Calculated properties

rev-vdW-DF2 gives SnPtTeS3 (P1) a threshold energy for strong absorption (10 per micrometer) of 1.066 eV, a reflectivity at 589 nm of 42.58 %, a real refractive index (589 nm) of 4.005, an optical extinction coefficient at a wavelength of 589 nm of 1.688, a real refractive index (193 nm) of 1.754 and an optical extinction coefficient at a wavelength of 193 nm of 2.221.